Zn at an Pd site in a-Pd80Si20, averaged over the different sites; DFT (r2SCAN) (remark: this method missed its lab check; a learned potential made the glass; some hops end in hardly any well; only 2 sites gave a value; sites were chosen for an easy hop of the host's atom); activation energy of the vacancy hop relative to Pd's own (barrier difference less binding): -0.16 eV